Computed values

DFT (r2SCAN) gives N on O's site with added F near the interface of amorphous SiO2 on amorphous InGaZnO4 (1.3 Å into the amorphous InGaZnO4 from interface 1) (remark: one site in one model; one charge is only metastable; includes a wider rearrangement of the stack; an unsure charge correction; its depth differs with its charge; the same calculation in HSE06 missed its lab check) an E$_{t}$ − E$_{v}$ (+5/+4), a-InGaZnO$_{4}$ of -1.02 eV.